Computed values

## YRu2As2 (space group I4/mmm)
r2SCAN results
EFG V_zz (As): 9.39 ×10²¹ V/m²
asymmetry parameter η of the As EFG tensor: 0.00
absolute value of eQV_zz/h at the arsenic nucleus: 70.6 MHz
highest NQR transition frequency for As: 35.3 MHz

## RaEuF5 (space group C2/c)
r2SCAN results
EFG V_zz (Ra): 11.2 ×10²¹ V/m²
asymmetry parameter η of the Ra EFG tensor: 0.53

## La3Ni2Cu3 (space group Cmcm)
r2SCAN results
EFG V_zz (Ni): -4.99 ×10²¹ V/m²
asymmetry parameter η of the Ni EFG tensor: 1
absolute value of eQV_zz/h at the nickel nucleus: 19.5 MHz
highest NQR transition frequency for Ni: 11.3 MHz

## SrHf2F10 (space group C2/c)
r2SCAN results
EFG V_zz (Sr): -3.59 ×10²¹ V/m²
asymmetry parameter η of the Sr EFG tensor: 0.20
absolute value of eQV_zz/h at the strontium nucleus: 26.5 MHz
highest NQR transition frequency for Sr: 4.40 MHz
EFG V_zz (Hf): 10.7 ×10²¹ V/m²
asymmetry parameter η of the Hf EFG tensor: 0.34